Simulation summary

r²SCAN gives a Bi-for-Te substitution in CdCu₂SiS₂Te₂ (space group Fmm2, orthorhombic) (substituted fraction x = 1/8) an a-axis lattice constant of 8.100 Å, a b of 8.304 Å, a length of lattice vector c of 11.14 Å, a mean distance between the dopant and its 4 nearest neighbours of 2.665 Å and a relative change in volume per atom of 0.559 %.

HSE03 gives a Ni₃Sr₂(101̄0) slab (space group P3̄m1, trigonal) (7.0 Å thick) a theoretical bandgap of 0.00 eV.